crystal & space group & system & method & remark & work function [eV] \\
\hline
Sn2S2SeTe & #6 & freestanding sheet, thickness of 2 layers & PBEsol+D3(BJ) & doubtful & 5.75 \\
CaYPt4Sn2(11-20) surface & #187 & t_film = 6.8 Å & PBEsol & - & 4.04 \\